Calculated properties

| compound | case | theory | remark | mixing energy relative to isostructural NiPS3 and NiPSe3 sheets [meV/atom] |
|---|---|---|---|---|
| Ni2P2Se5S | sheet | PBE | not the ground state; doubtful: the cell and its end members may not have kept one structure | 2.822 |